First-principles data

We ran DFT-r2SCAN on a freestanding (110) thin film (t = 0.68 nm) of tungsten disilicide (WSi2) (I4/mmm, tetragonal) (slab of 3 atomic layers, ordered H adlayer (5.6 atoms/nm²) on the top surface, 300 K, transport along [1-1-1]) (remark: not checked against measurements) and found that its ballistic Landauer conductance per unit width at μ − E_F = -0.2 eV is 6.61 G₀/nm, its ballistic Landauer conductance per unit width at μ − E_F = -0.1 eV is 6.59 G₀/nm, its ballistic Landauer conductance per unit width at μ − E_F = +0.1 eV is 4.00 G₀/nm and its ballistic Landauer conductance per unit width at μ − E_F = +0.2 eV is 3.66 G₀/nm.
We ran r²SCAN+rVV10 on the NbN/o-Hf0.5Zr0.5O2/NbN stack in short circuit ((001)-oriented Pca2_1 film, Nb-terminated (111) electrodes) (abrupt monodomain MFM stack, ordered alloy of 8 cation layers, rs-NbN strained to the ferroelectric's lattice, P with respect to cubic fluorite) (remark: the same calculation in HSE06 missed its lab check; an electrode reconstructed) and found that its n-type Schottky barrier with polarisation pointing away from the interface is 0.97 eV, its n-type SBH (polarization into the interface) is 0.32 eV, its E_F − E_V at the interface that the polarisation points away from is 3.62 eV and its E_F − E_V at the interface that the polarisation points towards is 4.27 eV.
We ran DFT-HSE06 on Al-site Si in wurtzite aluminum nitride (charge 0, spin 1/2, about Cs symmetry, nucleus: N with 1 Si at 1.80 Å and 3 Al at 1.90 to 1.94 Å, 1.8 Å from the atom with the most spin, mean of 2 alike) (remark: this charge is never the stable one) and found that its N_p↑ − N_p↓ in the atom's PAW sphere is 0.028 electrons.
When the reaction Ni(CH2CHCH2)Cp(g) + 2/3 Si3H8(g) → NiSi2(s) + 4 C2H2(g) + 11/3 H2(g) is calculated with RPBE//rev-vdW-DF2 (remark: this method missed its lab check, putting depositions too far uphill), the electronic contribution to the reaction energy is 6.42 eV, the ΔG_rxn (200 °C, each gas at 1 bar) is 1.96 eV, the ΔG_rxn (300 °C, each gas at 1 bar) is 1.16 eV and the ΔG_rxn (400 °C, each gas at 1 bar) is 0.34 eV.
We ran CCSD(T)//ωB97X-D3(BJ) on the gas-phase dissociative electron attachment e⁻ + CdF2 → CdF⁻ + F (remark: not checked against measurements) and found that its thermodynamic threshold (T = 0 K) is 2.24 eV.
When MoOI2 on Mo(321) is calculated with optB88-vdW//rev-vdW-DF2 (remark: the same calculation in rev-vdW-DF2 missed its lab check on binding energies; a bond is so stretched that an adsorbate may be little more than its pieces; some starts fell apart, so it may be short-lived), the harmonic Gibbs free energy of adsorption at 10 Pa and 200 °C is -5.74 eV, the harmonic Gibbs free energy of adsorption at 10 Pa and 300 °C is -5.44 eV and the harmonic Gibbs free energy of adsorption at 10 Pa and 400 °C is -5.14 eV.
When the recoil ejection of F from the surface of Si0.5Ge0.5(100)-(2×1), with one H on each dimer atom, then modified (H replaced by F: 1.6 per nm²) (1.22 nm² slab at 0 K, outermost F with 1 bond to substrate Si, launched at 6.783 eV along the outward normal, single run) is calculated with r²SCAN molecular dynamics, the normal kinetic energy of the F atom at 6.78 fs is 5.19 eV, the normal kinetic energy of the F atom at 14.9 fs is 3.37 eV, the normal kinetic energy of the F atom at 23.9 fs is 2.18 eV, the normal kinetic energy of the F atom at 35.9 fs is 1.41 eV, the normal kinetic energy of the F atom at 49.4 fs is 1.06 eV and the normal kinetic energy of the F atom at 65.9 fs is 0.86 eV.
We ran scalar-relativistic r²SCAN on a neutral K atom interacting with a neutral Sn atom in vacuum (CM-frame energies, classical scattering off the repulsive wall of the lowest electronic state found) (remark: not checked against measurements) and found that its cross section for momentum transfer at an energy of 100 eV is 4.68 Å², its cross section for momentum transfer at an energy of 300 eV is 2.73 Å², its cross section for momentum transfer at an energy of 1000 eV is 1.40 Å² and its cross section for momentum transfer at an energy of 3000 eV is 0.692 Å².